Simulation summary

cubic SrPd₄Ag [F-43m, no. 216]
functional: r2SCAN meta-GGA
reflectance (450 nm): 49 %
reflectance (550 nm): 55 %
reflectance (633 nm): 57 %
reflectance (650 nm): 58 %

InSn [P21/m]
functional: r2SCAN meta-GGA
reflectance (450 nm): 86 %
reflectance (550 nm): 86 %
reflectance (633 nm): 85 %
reflectance (650 nm): 85 %

trigonal PdAu₂Zn₇ [P3m1, no. 156]
functional: r2SCAN meta-GGA
reflectance (450 nm): 68 %
reflectance (550 nm): 74 %
reflectance (633 nm): 83 %
reflectance (650 nm): 85 %

Cu7Ag [C2/m]
functional: r2SCAN meta-GGA
reflectance (450 nm): 57 %
reflectance (550 nm): 67 %
reflectance (633 nm): 73 %
reflectance (650 nm): 75 %

orthorhombic CaRhPt [Imma, no. 74]
functional: r2SCAN meta-GGA
reflectance (450 nm): 61 %
reflectance (550 nm): 65 %
reflectance (633 nm): 68 %
reflectance (650 nm): 69 %

tetragonal Ba₂Ag₃ZnGa₄ [P-4m2, no. 115]
functional: r2SCAN meta-GGA
reflectance (450 nm): 55 %
reflectance (550 nm): 67 %
reflectance (633 nm): 65 %
reflectance (650 nm): 66 %

tetragonal Sc₄Ir₅In [P4/mmm, no. 123]
functional: r2SCAN meta-GGA
reflectance (450 nm): 37 %
reflectance (550 nm): 50 %
reflectance (633 nm): 58 %
reflectance (650 nm): 59 %

La2Au4InSi3 [P-4m2]
functional: r2SCAN meta-GGA
reflectance (450 nm): 50 %
reflectance (550 nm): 56 %
reflectance (633 nm): 52 %
reflectance (650 nm): 52 %

tetragonal NaRh₂GeAs [I4mm, no. 107]
functional: r2SCAN meta-GGA
reflectance (450 nm): 47 %
reflectance (550 nm): 50 %
reflectance (633 nm): 49 %
reflectance (650 nm): 49 %

orthorhombic Y₅NiGa₂ [Pbam, no. 55]
functional: r2SCAN meta-GGA
reflectance (450 nm): 45 %
reflectance (550 nm): 49 %
reflectance (633 nm): 55 %
reflectance (650 nm): 56 %

orthorhombic dititanium monoxide [Pnnm, no. 58]
functional: r2SCAN meta-GGA
reflectance (450 nm): 50 %
reflectance (550 nm): 53 %
reflectance (633 nm): 51 %
reflectance (650 nm): 51 %

orthorhombic La₂PdAg [Amm2, no. 38]
functional: r2SCAN meta-GGA
reflectance (450 nm): 41 %
reflectance (550 nm): 47 %
reflectance (633 nm): 50 %
reflectance (650 nm): 51 %